Computed values

TaBaSe₃ in P6₃/mmc, r2SCAN structure
functional: LAK + Boltzmann transport with a constant mean free path
remark: the same calculation in r2SCAN missed its lab check; without dispersion, so weakly bound layers or chains may lie too far apart; so anisotropic that a polycrystal's value can lie far from the mean
ordinary R_H at 295 K (H ∥ a, low-field limit, negative if electron-like): -9.45 ×10⁻¹⁰ m³/C
initial slope dρ_H/dB of the ordinary Hall resistivity at 295 K for B ∥ c (negative if electron-like): -75.3 ×10⁻¹⁰ m³/C
directionally averaged low-field Hall coefficient R_0 at T = 295 K: -31.4 ×10⁻¹⁰ m³/C

θ-copper dialuminide, r2SCAN structure
functional: LAK + Boltzmann transport with a constant relaxation time
remark: the same calculation in r2SCAN missed its lab check on Hall coefficients for a constant mean free path; a component's sign depends on the scattering that is assumed
ordinary R_H at 295 K (H ∥ a, low-field limit, negative if electron-like): 0.833 ×10⁻¹⁰ m³/C
initial slope dρ_H/dB of the ordinary Hall resistivity at 295 K for B ∥ c (negative if electron-like): -0.031 ×10⁻¹⁰ m³/C
directionally averaged low-field Hall coefficient R_0 at T = 295 K: 0.545 ×10⁻¹⁰ m³/C

AuNa₂ in I4/mcm, r2SCAN structure
functional: r²SCAN + Boltzmann transport with a constant mean free path
remark: this method missed its lab check; a component's sign depends on the scattering that is assumed; the bands' parts of the mean Hall coefficient nearly cancel, so unequal scattering could change even its sign; so anisotropic that a polycrystal's value can lie far from the mean
ordinary R_H at 295 K (H ∥ a, low-field limit, negative if electron-like): -2.05 ×10⁻¹⁰ m³/C
initial slope dρ_H/dB of the ordinary Hall resistivity at 295 K for B ∥ c (negative if electron-like): -0.978 ×10⁻¹⁰ m³/C
directionally averaged low-field Hall coefficient R_0 at T = 295 K: -1.69 ×10⁻¹⁰ m³/C

Ca6Cu2Sn7 in C2/m, r2SCAN structure, axes b < c < a
functional: PBEsol + Boltzmann transport with a constant mean free path
remark: the same calculation in r2SCAN missed its lab check; so anisotropic that a polycrystal's value can lie far from the mean
directionally averaged low-field Hall coefficient R_0 at T = 295 K: 10.3 ×10⁻¹⁰ m³/C

LaAg2 in Imma, r2SCAN structure, axes a < b < c
functional: r²SCAN + Boltzmann transport with a constant relaxation time
remark: this method missed its lab check on Hall coefficients for a constant mean free path; a component's sign depends on the scattering that is assumed
ordinary R_H at 295 K (H ∥ a, low-field limit, negative if electron-like): -2.48 ×10⁻¹⁰ m³/C
low-field ordinary Hall constant at 295 K for a field applied along the b direction (positive if hole-like): -0.421 ×10⁻¹⁰ m³/C
initial slope dρ_H/dB of the ordinary Hall resistivity at 295 K for B ∥ c (negative if electron-like): 0.202 ×10⁻¹⁰ m³/C
directionally averaged low-field Hall coefficient R_0 at T = 295 K: -0.901 ×10⁻¹⁰ m³/C

zirconium digermanide in Cmcm, r2SCAN structure, axes c < a < b
functional: r²SCAN + SOC + Boltzmann transport with a constant mean free path
remark: the same calculation in r2SCAN missed its lab check; so anisotropic that a polycrystal's value can lie far from the mean
ordinary R_H at 295 K (H ∥ a, low-field limit, negative if electron-like): -31.8 ×10⁻¹⁰ m³/C
low-field ordinary Hall constant at 295 K for a field applied along the b direction (positive if hole-like): -6.62 ×10⁻¹⁰ m³/C
initial slope dρ_H/dB of the ordinary Hall resistivity at 295 K for B ∥ c (negative if electron-like): -31.2 ×10⁻¹⁰ m³/C
directionally averaged low-field Hall coefficient R_0 at T = 295 K: -23.2 ×10⁻¹⁰ m³/C

CdAg₂Mg in Fm3̄m, r2SCAN structure
functional: PBEsol + Boltzmann transport with a constant mean free path
remark: the same calculation in r2SCAN missed its lab check
ordinary low-field Hall coefficient R_H at 295 K (negative for electrons): 0.581 ×10⁻¹⁰ m³/C

BiAuLi₂ in F4̄3m, r2SCAN structure
functional: HSE06 + Boltzmann transport with a constant mean free path
remark: the same calculation in r2SCAN missed its lab check; the lattice has imaginary phonons at 295 K in one or more functionals
ordinary low-field Hall coefficient R_H at 295 K (negative for electrons): -10.7 ×10⁻¹⁰ m³/C

GaPtZr in P6̄2m, r2SCAN structure
functional: r²SCAN + SOC + Boltzmann transport with a constant relaxation time
remark: the same calculation in r2SCAN missed its lab check on Hall coefficients for a constant mean free path; so anisotropic that a polycrystal's value can lie far from the mean; numerically unsure, as it hardly conducts in one direction
ordinary R_H at 295 K (H ∥ a, low-field limit, negative if electron-like): 3.11 ×10⁻¹⁰ m³/C
initial slope dρ_H/dB of the ordinary Hall resistivity at 295 K for B ∥ c (negative if electron-like): -14.6 ×10⁻¹⁰ m³/C
directionally averaged low-field Hall coefficient R_0 at T = 295 K: -2.78 ×10⁻¹⁰ m³/C

RuLuB₄ in Pbam, r2SCAN structure, axes c < a < b
functional: HSE06 + Boltzmann transport with a constant mean free path
remark: the same calculation in r2SCAN missed its lab check
ordinary R_H at 295 K (H ∥ a, low-field limit, negative if electron-like): -4.81 ×10⁻¹⁰ m³/C
low-field ordinary Hall constant at 295 K for a field applied along the b direction (positive if hole-like): -11.0 ×10⁻¹⁰ m³/C
initial slope dρ_H/dB of the ordinary Hall resistivity at 295 K for B ∥ c (negative if electron-like): -5.75 ×10⁻¹⁰ m³/C
directionally averaged low-field Hall coefficient R_0 at T = 295 K: -7.17 ×10⁻¹⁰ m³/C

Sn₇Os₃ in Im3̄m, r2SCAN structure
functional: HSE06 + Boltzmann transport with a constant mean free path
remark: the same calculation in r2SCAN missed its lab check
ordinary low-field Hall coefficient R_H at 295 K (negative for electrons): 8.90 ×10⁻¹⁰ m³/C

ZrMoGe in Pnma, r2SCAN structure, axes b < a < c
functional: HSE06 + Boltzmann transport with a constant mean free path
remark: the same calculation in r2SCAN missed its lab check; a component's sign depends on the scattering that is assumed
ordinary R_H at 295 K (H ∥ a, low-field limit, negative if electron-like): 3.48 ×10⁻¹⁰ m³/C
low-field ordinary Hall constant at 295 K for a field applied along the b direction (positive if hole-like): -1.06 ×10⁻¹⁰ m³/C
initial slope dρ_H/dB of the ordinary Hall resistivity at 295 K for B ∥ c (negative if electron-like): 2.90 ×10⁻¹⁰ m³/C
directionally averaged low-field Hall coefficient R_0 at T = 295 K: 1.77 ×10⁻¹⁰ m³/C

alpha-PdBi2 in C2/m, r2SCAN structure, axes b < c < a
functional: HSE06 + Boltzmann transport with a constant relaxation time
remark: the same calculation in r2SCAN missed its lab check on Hall coefficients for a constant mean free path
directionally averaged low-field Hall coefficient R_0 at T = 295 K: 2.27 ×10⁻¹⁰ m³/C

Cu₅Ca in P6/mmm, r2SCAN structure
functional: r²SCAN + Boltzmann transport with a constant relaxation time
remark: this method missed its lab check on Hall coefficients for a constant mean free path
ordinary R_H at 295 K (H ∥ a, low-field limit, negative if electron-like): -0.312 ×10⁻¹⁰ m³/C
initial slope dρ_H/dB of the ordinary Hall resistivity at 295 K for B ∥ c (negative if electron-like): -2.45 ×10⁻¹⁰ m³/C
directionally averaged low-field Hall coefficient R_0 at T = 295 K: -1.03 ×10⁻¹⁰ m³/C

RhTaSi in Pnma, r2SCAN structure, axes b < a < c
functional: LAK + Boltzmann transport with a constant mean free path
remark: the same calculation in r2SCAN missed its lab check; the mean Hall coefficient's sign depends on the scattering that is assumed
ordinary R_H at 295 K (H ∥ a, low-field limit, negative if electron-like): 9.85 ×10⁻¹⁰ m³/C
low-field ordinary Hall constant at 295 K for a field applied along the b direction (positive if hole-like): 17.4 ×10⁻¹⁰ m³/C
initial slope dρ_H/dB of the ordinary Hall resistivity at 295 K for B ∥ c (negative if electron-like): -7.42 ×10⁻¹⁰ m³/C
directionally averaged low-field Hall coefficient R_0 at T = 295 K: 6.59 ×10⁻¹⁰ m³/C

InPdY in P6̄2m, r2SCAN structure
functional: HSE06 + Boltzmann transport with a constant relaxation time
remark: the same calculation in r2SCAN missed its lab check on Hall coefficients for a constant mean free path; may not be converged; so anisotropic that a polycrystal's value can lie far from the mean
ordinary R_H at 295 K (H ∥ a, low-field limit, negative if electron-like): 1.60 ×10⁻¹⁰ m³/C
initial slope dρ_H/dB of the ordinary Hall resistivity at 295 K for B ∥ c (negative if electron-like): 14.4 ×10⁻¹⁰ m³/C
directionally averaged low-field Hall coefficient R_0 at T = 295 K: 5.85 ×10⁻¹⁰ m³/C